Compound; Symmetry; Case; Theory; Remark; Result
SrPdBi2O6 (strontium palladium bismuth oxide); No. 146; Na atom occupying a Sr lattice site, 1 in every 4 substituted; MVS; -; "net spin magnetic moment per cell 0.994 μB; maximum site-projected spin moment 0.163 μB"
YBiCl6 (yttrium bismuth chloride); No. 5; Se atom occupying a Cl lattice site (site 2 of 3), 1 in every 24 substituted; rVV10; -; "net spin magnetic moment per cell 1 μB; maximum site-projected spin moment 0.659 μB"
WMo3SSe7; No. 6; Fe atom occupying a Mo lattice site (site 1 of 3), 1 in every 12 substituted; r2SCAN; -; "net spin magnetic moment per cell 2 μB; maximum site-projected spin moment 1.930 μB"
Ni3Sn-type Ni3In; -; Pb atom occupying an In lattice site, 1 in every 6 substituted; r2SCAN+rVV10; doubtful; net spin magnetic moment per cell 3.81 μB
ordered ZnSe0.5Te0.5; No. 25; neutral Te on the Zn site (next to 4 Te), supercell of 24 atoms; LDA; -; "net spin magnetic moment per cell 0.002 μB; maximum site-projected spin moment 0.000 μB"
rock-salt PbSe; Fm-3m; Mo substituting for Pb, 1 in 16; r2SCAN+rVV10; doubtful: the moment doesn't fit the electron count, so bands are partly filled on this k-mesh; "net spin magnetic moment per cell 3 μB; maximum site-projected spin moment 2.355 μB"
Sc2CdSnO6 (scandium cadmium tin oxide); No. 146; neutral Cd-site vacancy, supercell of 40 atoms; r2SCAN; -; "net spin magnetic moment per cell 2 μB; maximum site-projected spin moment 0.386 μB"
wolframite-type MgMoO4; -; Fe atom occupying a Mo lattice site, 1 in every 4 substituted; PBEsol; -; "net spin magnetic moment per cell 2 μB; maximum site-projected spin moment 1.446 μB"
Cu2InBS4; I-4; Sb substituting for S, 1 in 20; PBEsol+D3(BJ); -; "net spin magnetic moment per cell 0.945 μB; maximum site-projected spin moment 0.146 μB"
monoclinic HfO2; No. 14; Cd atom occupying a Hf lattice site, dopant: Cd, 25%; SCAN+rVV10; -; "net spin magnetic moment per cell 2 μB; maximum site-projected spin moment 0.499 μB"
CdZn6O7 (cadmium zinc oxide); No. 44; Cu atom occupying a Zn lattice site (site 3 of 3), 1 in every 12 substituted; PBEsol; -; "net spin magnetic moment per cell 1.031 μB; maximum site-projected spin moment 0.566 μB"
MoO3-II; No. 11; P atom occupying a Mo lattice site, dopant: P, 25%; rVV10; -; "net spin magnetic moment per cell 1 μB; maximum site-projected spin moment 0.450 μB"